Simulation summary

Compound, Symmetry, Theory, Result
Y3CuGe3, C2/m, r2SCAN meta-GGA, field gradient Vzz (Cu) 1.48 ×10²¹ V/m²; field gradient's asymmetry (Cu) 0.08; quadrupole coupling size (Cu) 7.87 MHz; highest NQR line (Cu) 3.94 MHz
Zr6NiP2, P-62m, r2SCAN meta-GGA, mean Bader basin volume (Zr) 16.8 Å³; mean Bader basin volume (Ni) 20.1 Å³; mean Bader basin volume (P) 23.5 Å³
Co2BeGe, Fm-3m, r2SCAN meta-GGA, plasma frequency 4.65 eV; rms Fermi velocity 5.40 ×10⁵ m/s; resistivity times mean free path 13.5 ×10⁻¹⁶ Ω m²
Cu6NbO8, F222, r2SCAN+U, magnetisation 0.061 T; spin polarisation at Fermi level -41 %